First-principles data

r2SCAN gives half-Heusler TiPtSn (space group F-43m) a temperature derivative of the valence band maximum energy at room temperature without thermal expansion of 0.09 meV/K, a zero-point shift ΔE_VBM without lattice expansion of 17 meV and a fixed-lattice ΔE_VBM(300 K) of 34 meV.

r2SCAN predicts that BaErCuSe3 (space group Cmcm, orthorhombic) has a temperature derivative of the valence band maximum energy at room temperature without thermal expansion of 0.11 meV/K, a zero-point shift ΔE_VBM without lattice expansion of 37 meV and a fixed-lattice ΔE_VBM(300 K) of 59 meV.